{"formula": "Co(0001) with 1 ML H in fcc hollow sites versus amorphous SiO₂ with 4.1 OH per nm²", "case": "initial uptake of tricarbonyl(trimethylenemethane)ruthenium with no inhibitor, partial pressure of the precursor: 10 Pa", "xc": "transition-state theory on r2SCAN+rVV10 (no better than guessing on published processes)", "remark": "this method missed its lab check on sticking probabilities; first steps on ideal surfaces, not a film's selectivity; one patch of a glass that a learned potential made; the limits are for a further step that takes 1 s or no time; the reference surface relaxed to a lower form; the slab has a lower form; this approach missed its lab check on selectivity; uptake on H-covered Co may be too low", "lower limit of the log₁₀ uptake-rate ratio, H-covered Co to SiO₂, at 250 °C": -13.1, "lower limit of the log₁₀ uptake-rate ratio, H-covered Co to SiO₂, at 350 °C": -12.3, "upper bound on log10[r(H/Co)/r(SiO₂)] at 250 °C": -11.6, "upper bound on log10[r(H/Co)/r(SiO₂)] at 350 °C": -7.3}